First-principles data

With HSE06+D3, we obtain for GaCl2I (C2/m) a lowest Γ-point phonon frequency excluding acoustic modes (imaginary reported as negative) of 27.96 cm⁻¹.